First-principles data

zinc blende indium phosphide, vacancy–nitrogen defect pair (V_In–N_P), charge -2, spin 1/2, about Cs symmetry, nucleus: In with 4 P at 2.53 to 2.60 Å, 6.37 Å from the atom with the most spin, mean of 2 alike by HSE06 (remark: the isotropic part lacks core polarization) → ¹¹⁵In hyperfine A-tensor eigenvalue with the smallest absolute value 33.0 MHz, intermediate-magnitude principal value of the ¹¹⁵In hyperfine tensor 33.3 MHz, A(¹¹⁵In) principal value (largest in magnitude) 43.7 MHz